DFT results

CsK2LiH4 (Cmcm) | r2SCAN | cell volume per atom 22 Å^3/atom
TlUCl6 (C2/m) | r2SCAN+U | cell volume per atom 32 Å^3/atom